Simulation summary

According to HSE06 on r²SCAN geometries, a Zn atom (bonded to 5 O; to 4 O without the defect; 3.82 Å from the defect) at an O vacancy holding one H (charge -1; as H on metal; the missing O was bonded to 2 In and 2 Zn; nearest metals Zn at 1.8 Å, Zn at 2.0 Å, In at 2.1 Å, In at 2.6 Å and Zn at 3.8 Å) in amorphous form of InGaZnO4 (remark: such values missed their lab check; a learned potential made the glass; it may ionize in a larger cell; metals trap two of the electrons, and in HSE06 such forms are almost never as stable as charge +1) has a quadrupole coupling C_Q of ⁶⁷Zn of -14.2 MHz.
At the HSE06 on r²SCAN geometries level, an In atom (bonded to 6 O at 2.14 to 2.35 Å) in amorphous In-Ga-Zn oxide (In:Ga:Zn = 5:1:6) (defect-free, quenched sample 6) (remark: such values missed their lab check, which had only other elements; a learned potential made the glass) shows a quadrupole coupling C_Q of ¹¹⁵In of 84 MHz.
According to LAK on r²SCAN geometries, an O atom (bonded to 3 Ga; 2.48 Å from the defect) at an O vacancy (charge +2; the missing O was bonded to 2 Ga and 1 Zn; nearest metals Ga at 2.3 Å, Zn at 2.3 Å, Ga at 2.4 Å, Ga at 3.1 Å and Ga at 3.4 Å) in amorphous Ga-Zn oxide (Ga:Zn = 2:1) (remark: such values missed their lab check; a learned potential made the glass) has a quadrupole coupling C_Q of ¹⁷O of 5.11 MHz.
At the HSE06 ΔSCF on r²SCAN+rVV10 geometries level, a surface Al atom (bonded to 5 O; 2.4 Å below the adsorbate-free surface's top heavy atom) beside intact adsorbed ZrCl4 on clean a-Al2O3 slab (adsorbed at an areal density of 0.90/nm²) (remark: its lab check passed, but had no case like this; one small patch, and a learned potential made the glass; its calibration, in a metal, may not carry over; at best metastable, as a reacted form is lower) shows a core-level Al 2p3/2 binding energy (from the vacuum level of the adsorbate-free surface, calibrated to one measured line) of 80.25 eV.
At the DD-PBE0 on HSE06 geometries level, the sodium-gallium pair (Na_{i}–Ga_{Si}) in alpha-quartz SiO2 (P3221) (defect charge +1, electron spin 1/2, point symmetry ~C1) (remark: HSE06, which gave the structure, may spread the hole too far) shows a net spin on all the Ga atoms of -0.01 electrons, a net spin on all the Na atoms of 0.00 electrons, a net spin on all the O atoms of 1.02 electrons and a net spin on all the Si atoms of -0.01 electrons.
At the r2SCAN meta-GGA level, a Zn atom (bonded to 4 O; 3.50 Å from the defect) at an O vacancy with one H 3.5 Å away (charge -1; as H on metal; the missing O was bonded to 1 In and 3 Zn; the metals nearest to the vacant site are Zn at 1.5 Å, Zn at 2.0 Å, Zn at 2.1 Å, In at 2.1 Å and In at 3.5 Å) in amorphous In-Zn-O with In:Zn = 1:3 (remark: such values missed their lab check; a learned potential made the glass; it may ionize in a larger cell; metals trap two of the electrons, and in HSE06 such forms are almost never as stable as charge +1) shows a quadrupole coupling C_Q of ⁶⁷Zn of 27.6 MHz and a field-gradient asymmetry η of 0.55.
According to RPBE//r²SCAN+rVV10, the removal of one surface atom as SiF3(g) on F/Si(100), coverage 13.5 F nm⁻², adsorbed on the clean p(2×2) buckled-dimer reconstruction (1.18 nm² supercell) (remark: not checked against measurements; a rebuilt layer, which a real surface needn't reach; an upper bound) has a removal energy (at the easiest site found, with any ligands taken from the surface) of 2.32 eV.
According to DFT (PBEsol), Cl diffusion along the Σ11 (113)[1-10] symmetric tilt grain boundary in bcc Mo (remark: the same calculation in r2SCAN missed its lab check) has a migration barrier of the Cl interstitial or interstitialcy (along [1-10]) of 0.95 eV and a migration barrier of the Cl interstitial or interstitialcy (along [33-2]) of 3.52 eV.
According to ωB97X-D3(BJ), the transition state of the gas-phase protolysis Ni(CH2CHCH2)Cp + HBr → NiCpBr + CH3CHCH2 (along the triplet reaction coordinate) has a Ni-C distance (breaking bond) of 2.09 Å, a Ni-C Mayer bond order (breaking bond) of 1.45, a H-Br distance (breaking bond) of 1.45 Å, a H-Br Mayer bond order (breaking bond) of 0.87, a Ni-Br distance (forming bond) of 3.02 Å and a Ni-Br Mayer bond order (forming bond) of 0.17.
At the DFT (PBEsol) level, tetragonal (P42/nmc) Hf0.5Zr0.5O2 with Ho on 18.8% of the cation sites and compensating vacancies on 4.69% of the O sites (stress-free, one quasi-random Hf13Zr13Ho6O61 cell) (remark: not checked against measurements; the tetragonal cell is distorted, and is tetragonal only on average; nearer to cubic than to tetragonal) shows a shortest edge of the pseudocubic cell of 5.116 Å, a middle edge of the pseudocubic cell of 5.126 Å and a longest edge of the pseudocubic cell of 5.126 Å.
At the PBEsol on rescaled r²SCAN geometries level, C trapped at a vacancy of W in WN (Pm-3m) (C next to 5 W, including the vacancy's formation, C taken from diamond, removed W referred to the pure element) (remark: not checked against measurements) shows a solution energy (without zero-point energy) of 3.74 eV.
According to HSE06 on r²SCAN geometries, an In atom (bonded to 6 O; 3.58 Å from the defect) at interstitial H (charge -1; as H on metal; nearest metals Ga at 1.8 Å, In at 1.9 Å, Ga at 2.8 Å, Ga at 3.0 Å and Zn at 3.2 Å) in In-Ga-Zn oxide (amorphous, 1:4:1 metal atomic ratio) (remark: such values missed their lab check, which had only other elements; a learned potential made the glass; usually not the lowest form at this charge) has a quadrupole coupling C_Q of ¹¹⁵In of 188 MHz.
According to DD-r²SCAN, the vacancy-silicon pair (V_{O}–Si_{Hf}) in monoclinic HfO2 (O site, CN = 3 (Hf), d_avg = 2.08 Å, M = 0 μB (q = -2), 1 μB (q = -3), metastable at q = -3) (remark: a lower electronic state was found; it has rearranged away from the named sites; one charge is never the lowest (negative U); such barriers missed their lab check, and real ones can be far lower) has a classical capture barrier from the configuration-coordinate curves (electron capture at charge -2) of 0.03 eV and a Marcus capture barrier (electron capture at charge -2) of 0.04 eV.
According to ωB97M-V//ωB97X-D3(BJ), the gas-phase dissociative ionization e⁻ + SiMe3(SMe) → SiMe3 + SMe⁺ (rearranged) + 2 e⁻ (remark: not checked against measurements) has a thermochemical threshold energy at 0 K of 11.78 eV.
According to r2SCAN meta-GGA, Pd impurity in V2N (P-31m) (element-rich limits at μi = μi(pure element) or where a vacancy formation energy reaches zero, other compounds neglected) (remark: not checked against measurements) has an equilibrium activation energy of diffusion as an interstitial, from its most stable site (V-rich) of 3.96 eV and an equilibrium activation energy of diffusion as an interstitial, from its most stable site (N-rich) of 5.60 eV.
At the r²SCAN+rVV10 level, Ni_5 on NH-terminated TiN(111), NH filling every site of the next N layer (without surface reaction) (remark: this method missed its lab check; a larger cell may hold a lower, longer shape; rests on an intact structure that is metastable against reacting with the surface; an idealized termination; the flat form isn't level) shows an energy of the heaped or upright form less the flat-lying form of -0.90 eV.